First-principles data

crystal & space group & theory & r2SCAN Fermi-surface spread of the superconducting gap Δ$_{k}$, including any spin-orbit correction [%] & clean-limit London penetration depth (r2SCAN, with any spin-orbit correction) [nm] & intrinsic coherence length ξ$_{0}$ (r²SCAN, SOC-corrected where applicable) [nm] & λ$_{ep}$⟨(ħω)²⟩ in r²SCAN, including any correction for spin–orbit coupling [meV²] & logarithmic average phonon frequency ω$_{log}$ in r2SCAN, including any spin-orbit correction [meV] \\
\hline
V$_{2}$PdSe$_{6}$ & C2/m & DFT (r2SCAN) & 84 & 143 & 128 & 161 & 9.9 \\